Computed values

## Ag2CuPO4 (P1)
BEEF-vdW results
enthalpy of formation: -1.16 eV per atom

## CuHfF6 (R-3)
PET-OMat-S (machine-learned potential) results
lowest optical phonon frequency at Γ (imaginary shown as negative): -104.8 cm^-1